Calculated properties

NaAlTe₂ (sodium aluminum telluride) (space group I4/mcm, No. 140)
functional: r2SCAN
net magnetic moment: 0.00 μB/atom

CeBeB₅ (cerium beryllium boride) (space group I4/mmm, No. 139)
functional: r2SCAN
net magnetic moment: 0.00 μB/atom

Ca2CO4 (space group Pnma)
functional: HSE06
net magnetic moment: 0.00 μB/atom

LiGdPdPb₆ intermetallic (space group R3m, No. 160)
functional: r2SCAN
net magnetic moment: 0.00 μB/atom

GdMg2Ag (space group Fm-3m)
functional: r2SCAN
net magnetic moment: 0.00 μB/atom

Al₂V₃Mo₇O₁₈ (aluminum vanadium molybdenum oxide) (space group P1, No. 1)
functional: HSE06
net magnetic moment: 0.03 μB/atom

LaPtBN (space group P4/nmm, No. 129)
functional: r2SCAN
net magnetic moment: 0.00 μB/atom

Na₂CoF₆ (sodium cobalt fluoride) (space group P4₂/mnm, No. 136)
functional: PBE+U
net magnetic moment: 0.00 μB/atom

CaSn intermetallic (space group Cmcm, No. 63)
functional: r2SCAN
net magnetic moment: 0.00 μB/atom

cadmium chloride (space group P6₃mc, No. 186)
functional: r2SCAN+rVV10
net magnetic moment: 0.00 μB/atom

RbMn(OH)₄ (space group P-1, No. 2)
functional: r2SCAN+rVV10
net magnetic moment: 0.00 μB/atom

NaNbB₄ (sodium niobium boride) (space group Immm, No. 71)
functional: PBE
net magnetic moment: 0.00 μB/atom